First-principles data

When a (0001)-oriented surface of SnPt2Y [P63/mmc] (top layer Pt, then Sn and, on the other side, top layer Y, then Pt) is calculated with DFT (r2SCAN), the average surface formation energy is 1.43 J m⁻² and the half the trace of the mean surface stress tensor (tensile positive) is 0.3 N/m.
We ran DFT (r2SCAN) on a (100)-oriented surface of half-Heusler SnAuMg (top layer Au, then MgSn and, on the other side, top layer MgSn, then Au) and found that its average surface formation energy is 1.08 J m⁻² and its half the trace of the mean surface stress tensor (tensile positive) is 0.2 N/m.
We ran DFT (r2SCAN) on a (0001)-oriented surface of AuCaSb [P63mc] (top layer Au, then Sb and, on the other side, top layer Ca, then Sb) and found that its average surface formation energy is 1.03 J m⁻² and its half the trace of the mean surface stress tensor (tensile positive) is -0.3 N/m.
When a (111)-oriented surface of NaCl-type DySe (top layer Dy, then Se and, on the other side, top layer Se, then Dy) is calculated with DFT (r2SCAN), the average surface formation energy is 1.07 J m⁻² and the half the trace of the mean surface stress tensor (tensile positive) is 0.7 N/m.
We ran DFT (r2SCAN) on a (110)-oriented surface of skutterudite RhP3 (top layer half a plane of P, then 2 P) and found that its average surface formation energy is 1.52 J m⁻² and its half the trace of the mean surface stress tensor (tensile positive) is 0.4 N/m.
We ran DFT (r2SCAN) on a (10-11)-oriented surface of Au4LaCa2Sr [R-3m] (top layer Sr, then Au and, on the other side, top layer Au, then Ca, Au and La) and found that its average surface formation energy is 0.81 J m⁻² and its half the trace of the mean surface stress tensor (tensile positive) is 0.4 N/m.
We ran DFT (r2SCAN) on a (112)-oriented surface of Ca10Si6F [I-42m] (top layer Ca, then 2 Ca and, on the other side, top layer Ca2F, then Ca and 2 Ca) and found that its average surface formation energy is 0.76 J m⁻² and its half the trace of the mean surface stress tensor (tensile positive) is 0.9 N/m.
When a (10-11)-oriented surface of Cs3B12H12Br [R-3m] (top layer half a plane of Cs2Br, then H) is calculated with DFT (r2SCAN), the average surface formation energy is 0.19 J m⁻² and the half the trace of the mean surface stress tensor (tensile positive) is 0.0 N/m.
We ran DFT (r2SCAN) on a (100)-oriented surface of Ti4C3N [Pm-3m] (top layer Ti2C2, then Ti2CN and, on the other side, top layer Ti2CN, then Ti2C2) and found that its average surface formation energy is 1.67 J m⁻² and its half the trace of the mean surface stress tensor (tensile positive) is 3.5 N/m.
When a (10-1)-oriented surface of AlInCu2SeS3 [P1] (top layer S, then In, S and Al and, on the other side, top layer Cu, then Se) is calculated with DFT (r2SCAN), the average surface formation energy is 0.51 J m⁻² and the half the trace of the mean surface stress tensor (tensile positive) is 0.1 N/m.
When the (0001) surface of FeCoAs [P-62m] (ending in Co3As2 over Fe3As and, on the other side, ending in Fe3As over Co3As2) is calculated with DFT (r2SCAN), the average surface formation energy is 1.50 J m⁻² and the half the trace of the mean surface stress tensor (tensile positive) is 0.8 N/m.
When a (010)-oriented surface of RuCaO3 [Pnma] (top layer CaO, then O and, on the other side, top layer O, then Ru) is calculated with DFT (r2SCAN), the average surface formation energy is 1.41 J m⁻² and the half the trace of the mean surface stress tensor (tensile positive) is 1.0 N/m.
When a (10-10)-oriented surface of GaFe3Ge2 [P6/mmm] (top layer FeGa, then Ge and, on the other side, top layer Ge, then 2 Fe) is calculated with DFT (r2SCAN), the average surface formation energy is 1.57 J m⁻² and the half the trace of the mean surface stress tensor (tensile positive) is 0.1 N/m.
When a (011)-oriented surface of PdRhLa [Imma] (top layer Rh, then La and, on the other side, top layer La, then RhPd2) is calculated with DFT (r2SCAN), the average surface formation energy is 1.34 J m⁻² and the half the trace of the mean surface stress tensor (tensile positive) is 1.9 N/m.
We ran DFT (r2SCAN) on the (20-1) surface of Cu2ZnGeTeS3 [Cm] (ending in Zn over 2 S and, on the other side, ending in Cu2TeS over Ge) and found that its average surface formation energy is 0.47 J m⁻² and its half the trace of the mean surface stress tensor (tensile positive) is 1.0 N/m.
We ran DFT (r2SCAN) on a (0001)-oriented surface of Cu2Pd3Ba [P6/mmm] (top layer BaCu2, then 3 Pd and, on the other side, top layer 3 Pd, then BaCu2) and found that its average surface formation energy is 1.52 J m⁻² and its half the trace of the mean surface stress tensor (tensile positive) is 0.9 N/m.